Formula & System & Method & Remark & ¹⁷O quadrupolar coupling constant C_Q [MHz] \\
\hline
a-InGaZnO$_{4}$ (low density, 5.53 g/cc) & O atom (bonded to 1 Ga and 2 Zn; 3.23 Å from the defect) at an O vacancy (charge +2; the missing O was bonded to 1 In, 1 Ga and 1 Zn; nearest metals Ga at 1.8 Å, Zn at 1.8 Å, In at 2.2 Å, Zn at 2.8 Å and Zn at 3.3 Å) & HSE06 on r2SCAN geometries & such values missed their lab check; a learned potential made the glass & 4.74 \\